Crystal	Theory	Remark	Energy required to break the bond at T = 0 K [eV]
the gas-phase dissociation GaH2(SMe) → GaH(SMe) + H	PBE0-D3(BJ)//ωB97X-D3(BJ)	not checked against measurements	3.23